Calculated properties

| formula | space group | measured | method | remark | result |
|---|---|---|---|---|---|
| Sr8BeMn3Ge8O4S24 | I-4 | - | DFT-r2SCAN | the magnetic order is undecided | maximum magnetic moment on an individual atom 4.18 μB; magnetic polarization J 0.05 T; energy gain of the FM state over the most stable alternative spin configuration -9 meV per magnetic atom |
| tetragonal GdHfRh2 | P4/mmm, No. 123 | - | DFT-r2SCAN | the magnetic order is undecided | maximum magnetic moment on an individual atom 7.13 μB; magnetic polarization J 1.13 T; magnitude of the spin polarisation of the Fermi-level density of states 22 %; energy gain of the FM state over the most stable alternative spin configuration 4 meV per magnetic atom |
| cubic SrVO3 | Pm-3m, No. 221 | - | DFT-PBEsol | the magnetic order is undecided | maximum magnetic moment on an individual atom 0.14 μB; magnetic polarization J 0.04 T; magnitude of the spin polarisation of the Fermi-level density of states 7 %; energy gain of the FM state over the most stable alternative spin configuration 2 meV per magnetic atom |
| yttrium iron garnet (Y3Fe5O12) | - | ordered moment = 3.75 μB (garnet, for Fe, octahedral (a) site, polarized neutron diffraction), saturation magnetisation = 0.175 T (garnet, 293 K) | r2SCAN+U | - | maximum magnetic moment on an individual atom 3.98 μB; magnetic polarization J 0.24 T; energy gain of the FM state over the most stable alternative spin configuration -191 meV per magnetic atom |